Simulation summary

HISS run on monoclinic gallia, Au substituting for Ga, on the Ga site with 6 O neighbours at a mean 2.00 Å, net spin 0 μB at charge 0 and 1 μB at charge -1 (remark: the host also self-traps holes; from an extrapolated curve; such barriers missed their lab check, and real ones can be far lower) finished: classical h⁺ capture barrier (CCD curve crossing, q_initial = -1) = 1.17 eV
r2SCAN run on zinc-blende cadmium(II) telluride [F-43m, #216], Te-site vacancy, net spin 1 μB at charge +1 and 0 μB at charge 0 (remark: one charge is never the lowest (negative U); one vibration describes it poorly; from an extrapolated curve; such barriers missed their lab check, and real ones can be far lower) finished: classical h⁺ capture barrier (CCD curve crossing, q_initial = 0) = 0.07 eV
HISS run on c-elemental silicon, Si self-interstitial paired with a substitutional Au dopant, net spin 1 μB at charge 0 and 0 μB at charge -1, in a metastable form at charge -1 (remark: it has rearranged away from the named sites; one charge is never the lowest (negative U); such barriers missed their lab check, and real ones can be far lower) finished: electron capture barrier Eb (classical, CCD, initial charge state q = 0) = 0.00 eV, Marcus barrier for electron capture in charge state 0 = 0.00 eV
HSE06 run on HfZrO4 (hafnium zirconate) [Pc, #7], O-site vacancy paired with Ga substituting for Hf, on the O site with 2 Hf + 1 Zr neighbours at a mean 2.11 Å, net spin 1 μB at charge -2 and 0 μB at charge -3 (remark: it has rearranged away from the named sites; such barriers missed their lab check, and real ones can be far lower) finished: electron capture barrier Eb (classical, CCD, initial charge state q = -2) = 0.04 eV, Marcus barrier for electron capture in charge state -2 = 0.05 eV
HSE06 run on monoclinic zirconium oxide [P21/c, #14], As substituting for Zr, net spin 0 μB at charge +1 and 1 μB at charge 0 (remark: one charge is never the lowest (negative U); one vibration describes it poorly; the host also self-traps holes; such barriers missed their lab check, and real ones can be far lower) finished: classical h⁺ capture barrier (CCD curve crossing, q_initial = 0) = 0.24 eV, Eb (Marcus), hole capture, q = 0 = 0.08 eV
HISS run on wurtzite gallium(III) nitride, Zn substituting for Ga paired with Fe substituting for Ga, net spin 4 μB at charge 0 and 5 μB at charge -1, in a metastable form at charge 0 (remark: from an extrapolated curve; such barriers missed their lab check, and real ones can be far lower) finished: classical h⁺ capture barrier (CCD curve crossing, q_initial = -1) = 0.07 eV
HISS run on baddeleyite-type hafnium dioxide, Ta substituting for Hf paired with Ba substituting for Hf, net spin 1 μB at charge 0 and 0 μB at charge -1, in a metastable form at charge -1 (remark: one charge is never the lowest (negative U); the host also self-traps holes; from an extrapolated curve; such barriers missed their lab check, and real ones can be far lower) finished: classical h⁺ capture barrier (CCD curve crossing, q_initial = -1) = 0.06 eV
DD-r2SCAN run on α-aluminium oxide, N substituting for O, net spin 1 μB at charge +2 and 0 μB at charge +1 (remark: the spin is unsure; from an extrapolated curve; such barriers missed their lab check, and real ones can be far lower) finished: classical h⁺ capture barrier (CCD curve crossing, q_initial = +1) = 0.02 eV
HISS run on α-germanium, substitutional C dopant paired with a substitutional C dopant, net spin 1 μB at charge -1 and 0 μB at charge -2 (remark: the spin is unsure; the pair isn't bound at some charges; from an extrapolated curve; such barriers missed their lab check, and real ones can be far lower) finished: classical h⁺ capture barrier (CCD curve crossing, q_initial = -2) = 1.02 eV
DD-r2SCAN run on wurtzite beryllia [P63mc, #186], F substituting for O, net spin 1 μB at charge 0 and 0 μB at charge -1 (remark: one charge is never the lowest (negative U); such barriers missed their lab check, and real ones can be far lower) finished: electron capture barrier Eb (classical, CCD, initial charge state q = 0) = 0.14 eV, Marcus barrier for electron capture in charge state 0 = 0.03 eV
HSE06 run on wurtzite aluminium nitride, Pt substituting for Al, net spin 3 μB at charge 0 and 2 μB at charge -1 (remark: from an extrapolated curve; such barriers missed their lab check, and real ones can be far lower) finished: electron capture barrier Eb (classical, CCD, initial charge state q = 0) = 1.97 eV
HSE06 run on α-quartz silicon dioxide [P3221, #154], C substituting for O paired with As substituting for Si, net spin 0 μB at charge -1 and 1 μB at charge -2, in a metastable form at charge -1 (remark: it has rearranged away from the named sites; one charge is never the lowest (negative U); the pair isn't bound at some charges; the carrier changes its orbital on the way; from an extrapolated curve; such barriers missed their lab check, and real ones can be far lower) finished: electron capture barrier Eb (classical, CCD, initial charge state q = -1) = 0.37 eV, Marcus barrier for electron capture in charge state -1 = 0.30 eV, Eb (Marcus), hole capture, q = -2 = 1.84 eV
HISS run on zinc-blende gallium(III) arsenide [F-43m, #216], H at an interstitial site paired with an As-site vacancy, net spin 1 μB at charge -1 and 0 μB at charge -2 (remark: one charge is never the lowest (negative U); the same atoms are lower as another defect; one vibration describes it poorly; such barriers missed their lab check, and real ones can be far lower) finished: electron capture barrier Eb (classical, CCD, initial charge state q = -1) = 0.17 eV
HSE06 run on β-trisilicon tetranitride, N-site vacancy paired with C substituting for Si, on the N site with 3 Si neighbours at a mean 1.74 Å, net spin 1 μB at charge -2 and 0 μB at charge -3, in a metastable form at charge -2 (remark: it has rearranged away from the named sites; the same atoms are lower as another defect; such barriers missed their lab check, and real ones can be far lower) finished: electron capture barrier Eb (classical, CCD, initial charge state q = -2) = 0.54 eV, Marcus barrier for electron capture in charge state -2 = 0.17 eV, Eb (Marcus), hole capture, q = -3 = 1.51 eV
HSE06 run on 4H-SiC [P63mc], Cl on C's site next to interstitial F, on the hexagonal site of C, net spin 0 μB at charge 0 and 1 μB at charge -1, in a metastable form at charge 0 (remark: a lower electronic state was found; such barriers missed their lab check, and real ones can be far lower) finished: electron capture barrier Eb (classical, CCD, initial charge state q = 0) = 0.05 eV, Marcus barrier for electron capture in charge state 0 = 0.04 eV
r2SCAN run on cubic yttrium(III) oxide, Ni substituting for Y, on the Y site with 6 O neighbours at a mean 2.28 Å, net spin 2 μB at charge -1 and 1 μB at charge -2, in a metastable form at charge -1 (remark: one vibration describes it poorly; such barriers missed their lab check, and real ones can be far lower) finished: electron capture barrier Eb (classical, CCD, initial charge state q = -1) = 0.11 eV